When HfCl4 adsorbed on a full inhibitor layer of hexafluoroacetylacetone (enol) (bound by Hhfac → C5HO2F6* + ½ H2; 2.7 per nm²) on bare Cu(111) slab (surface cell area 1.48 nm²) is calculated with transition-state theory on r2SCAN+rVV10 (remark: not checked against measurements; with estimated vibrations), the log10 of the molecular desorption rate constant in s⁻¹ at 150 °C is 12.5.